monoclinic CuScSeS in Cm by DFT-LDA (remark: doubtful: it includes the strain energy of another functional's geometry) → ΔE_mix vs. P3m1 ScCuSe2 and P3m1 ScCuS2 0.672 meV atom⁻¹